Calculated properties

Crystal  System  Method  Remark  Result
Si0.5Ge0.5(100)-2×1:H (one per dimer atom) after H→F exchange at 4.9 per nm²  recoil ejection of Ge from the surface, kick along the outward normal to the Ge atom, which has 2 Ge-Si and 1 Ge-Ge bonds to the surface and lies 2.62 Å below the highest atom, 1.22 nm² cell at 0 K  r²SCAN+rVV10 on r²SCAN geometries  not checked against measurements  neutral Ge removal energy at frozen geometry 5.85 eV
initially bare Si(100), with buckled dimers (p(2×2)), then modified (added HBr: 6.8 per nm²)  recoil ejection of SiBr3(SiH) from the surface, kick along the outward normal to the group SiBr3(SiH) as a whole, which has 2 Si-Si bonds to the surface and whose Si lies 3.10 Å below the highest atom, 1.18 nm² cell at 0 K  PBEsol on r²SCAN geometries  the same calculation in r2SCAN missed its lab check on differences between elements' cohesive energies  E_removal (neutral SiBr3(SiH) to infinite separation, unrelaxed) 4.33 eV
rearranged form of bare monoclinic HfO2(001), then modified (O replaced by 2 F: 2.8 per nm²)  recoil ejection of HfF from the surface, kick along the outward normal to the group HfF as a whole with ligands that it shared with its neighbours, which has 4 Hf-O, 1 Hf-F and 1 F-Hf bonds to the surface and whose Hf lies 1.21 Å below the highest atom, 1.06 nm² cell at 0 K  HSE06 on r²SCAN geometries  not checked against measurements  E_removal (neutral HfF to infinite separation, unrelaxed) 19.91 eV
bare α-Al2O3(0001) treated so that O is replaced by 2 F (0.7 per nm²)  recoil ejection of F from the surface, F atom 2.33 Å below the topmost atom, with 3 F-Al bonds to the surface, recoil along the outward surface normal, 1.37 nm² cell, 0 K  HSE06 on r²SCAN geometries  not checked against measurements  neutral F removal energy at frozen geometry 7.57 eV
initially clean Al(111) surface with H at a coverage of 4.8 × 10¹⁴ cm⁻²  recoil ejection of AlH from the surface, Al at z_top − 1.49 Å (z_top = highest atom), AlH kicked as one unit along the outward normal, bonded to the surface via 3 Al-Al and 2 Al-H, A = 0.83 nm², T = 0 K  DFT-r2SCAN  this method missed its lab check on differences between elements' cohesive energies  E_removal (neutral AlH to infinite separation, unrelaxed) 3.84 eV
initially bare Mo(110), then modified (added N: 14.3 per nm²)  recoil ejection of N from the surface, kick along the outward normal to the N atom, which has 2 N-Mo bonds to the surface and is outermost, 0.84 nm² cell at 0 K  RPBE on r²SCAN geometries  the same calculation in r2SCAN missed its lab check on differences between elements' cohesive energies  neutral N removal energy at frozen geometry 6.76 eV
clean Ge(100)-p(2×2) buckled-dimer surface after addition of 3.1 HF per nm²  recoil ejection of F from the surface, outermost F atom with 1 F-Ge bond to the surface, recoil along the outward surface normal, 1.28 nm² cell, 0 K  HSE06 on r²SCAN geometries  the same calculation in r2SCAN missed its lab check on differences between elements' cohesive energies  neutral F removal energy at frozen geometry 4.69 eV